First-principles data

[DFT-PBEsol] WMo (Imma), (001) surface, 13.3 Å film: average nearest-neighbor distance ⟨dNN⟩ = 2.669 Å, extent of the slab's atomic coordinates along the surface normal = 10.99 Å, minimum nearest-neighbour distance = 2.626 Å
[DFT (r2SCAN)] ordered Cd₀.₅Zn₀.₅S (R3m, rhombohedral), (112̄0) face, 11.8 Å thick film: average nearest-neighbor distance ⟨dNN⟩ = 2.354 Å, extent of the slab's atomic coordinates along the surface normal = 10.64 Å, minimum nearest-neighbour distance = 2.259 Å